Calculated properties

Compound; Symmetry; Case; Theory; Remark; Nb 3d XPS chemical shift vs. Nb on the Mo site (q = -1) [eV]
2H-MoS2; No. 194; nearest-neighbor Nb_Mo–H_i pair, 2H polytype, at the measured lattice, charge 0, atom: Nb with 6 S at 2.42 to 2.46 Å, part of the defect; HSE06 ΔSCF on r2SCAN geometries; such values missed their lab check, which had only other elements; 0.50